First-principles data

According to PBEsol, As_{Si} (site 2 of 2) in barium disilicide (BaSi2) (space group R-3m) (1 out of 16) has a near-Fermi-level density of states (DOS, window half-width ≈ 0.4 eV) of 0.351 states/eV per atom.

At the MS0 level, Li_{Zn} (next to 6 La and 3 Mg) in LaMgZn (space group P31m) (1 out of 9) shows a near-Fermi-level density of states (DOS, window half-width ≈ 0.4 eV) of 0.829 states/eV per atom.

At the PBEsol level, Ga_{Si} (4-fold site) in Ce2Si7 (space group Cmmm) (1 out of 28) shows a near-Fermi-level density of states (DOS, window half-width ≈ 0.4 eV) of 1.028 states/eV per atom.

According to rVV10, Cu substituting for Ni (next to 3 Fe and 9 Ni) in Fe3Co3Ni4 (space group P3m1) (25% Cu) has a near-Fermi-level density of states (DOS, window half-width ≈ 0.4 eV) of 1.127 states/eV per atom, a spin polarisation of the electronic states near the Fermi level of -33.20 %, a net μ_spin per cell of 13.32 μB and a largest on-site spin moment of 2.180 μB.